DFT results

Within rev-vdW-DF2, a 5-atom Pt cluster on CH3-terminated Si(111), with one CH3 per top-layer Si atom (most favorable adsorption geometry found, cluster unreacted with the surface) (remark: the same calculation in r2SCAN+rVV10 missed its lab check; a larger cell may hold a lower, longer shape; rests on an intact structure that is metastable against reacting with the surface) is found to have an energy per atom above the bulk-metal reference of 2.53 eV and a reaction energy for dissociation into adsorbed fragments of 3 and 2 atoms of 2.37 eV.

Within PBEsol, Ru_5 on the (101) surface of α-cristobalite SiO2 bearing 4.9 F atoms per nm² (most favorable adsorption geometry found, cluster unreacted with the surface) (remark: the same calculation in r2SCAN+rVV10 missed its lab check; rests on an intact structure that is metastable against reacting with the surface) is found to have an energy per atom above the bulk-metal reference of 3.42 eV, a per-atom atomization energy of the supported cluster, to free atoms and the bare surface of 4.35 eV and a reaction energy for dissociation into adsorbed fragments of 3 and 2 atoms of 6.97 eV.